Computed values

- Sr<sub>2</sub>RuTaO<sub>6</sub> (P4/mmm), under uniaxial strain of +2.25% in the [110] direction: LDA mean density of states in a window of roughly ±0.2 eV centred on E<sub>F</sub> 0.357 states/eV per atom, spin polarization P close to the Fermi level -13.77 %, largest on-site spin moment 0.601 Bohr magnetons
- ordered Sn<sub>0.5</sub>Ge<sub>0.5</sub> (P6<sub>3</sub>/mmc): r2SCAN mean density of states in a window of roughly ±0.2 eV centred on E<sub>F</sub> 0.496 states/eV per atom, mean Fermi velocity ⟨v<sub>F</sub>⟩ 10.18 10⁵ m/s, Voigt–Reuss–Hill shear modulus 20.91 GPa, VRH Young's modulus 56.11 GPa, relative energy vs. the wurtzite polymorph 258.4 meV per atom, VRH Poisson's ratio 0.342
- TiNbAlC (P-3m1): LDA (remark: doubtful: the k-mesh, or the interpolation on it, may be too coarse) mean density of states in a window of roughly ±0.2 eV centred on E<sub>F</sub> 0.296 states/eV per atom
- IrO2, sheet, +2% biaxial strain in its plane: LDA mean density of states in a window of roughly ±0.2 eV centred on E<sub>F</sub> 0.906 states/eV per atom, mean in-plane stress (σ<sub>xx</sub> + σ<sub>yy</sub>)/2 (negative in compression) 3.917 N/m
- HfRuN2 (P-6m2): r2SCAN mean density of states in a window of roughly ±0.2 eV centred on E<sub>F</sub> 0.632 states/eV per atom, mean Fermi velocity ⟨v<sub>F</sub>⟩ 2.919 10⁵ m/s
- MgCu<sub>2</sub>HfO<sub>4</sub> (P-6m2): MS2 (remark: doubtful) mean density of states in a window of roughly ±0.2 eV centred on E<sub>F</sub> 0.484 states/eV per atom
- tungsten mononitride (WN) (P6<sub>3</sub>mc): BLYP mean density of states in a window of roughly ±0.2 eV centred on E<sub>F</sub> 0.684 states/eV per atom, mean Fermi velocity ⟨v<sub>F</sub>⟩ 3.617 10⁵ m/s
- Pt<sub>3</sub>NiGeSi<sub>3</sub> (Pm), ε<sub>biax</sub> = +1.6% in the (001) plane, all other strains zero: r2SCAN mean density of states in a window of roughly ±0.2 eV centred on E<sub>F</sub> 0.277 states/eV per atom
- ordered Ge<sub>0.5</sub>SiSn<sub>0.5</sub>C (Imm2): optB88-vdW mean density of states in a window of roughly ±0.2 eV centred on E<sub>F</sub> 0.253 states/eV per atom
- ZrRuC (P-62m), (11-20) biaxial strain, ε = +2.4%: r2SCAN mean density of states in a window of roughly ±0.2 eV centred on E<sub>F</sub> 0.442 states/eV per atom
- RhCo3 (Cmmm), +1.6% biaxial strain in the (010) plane: r2SCAN mean density of states in a window of roughly ±0.2 eV centred on E<sub>F</sub> 0.824 states/eV per atom, mean Fermi velocity ⟨v<sub>F</sub>⟩ 3.715 10⁵ m/s, spin polarization P close to the Fermi level -62.84 %, largest on-site spin moment 2.046 Bohr magnetons
- Sr2HfRuO6 (I4/m), ε_biax = +2% in the (100) plane: PBE mean density of states in a window of roughly ±0.2 eV centred on E<sub>F</sub> 0.275 states/eV per atom, spin polarization P close to the Fermi level -98.72 %, largest on-site spin moment 1.401 Bohr magnetons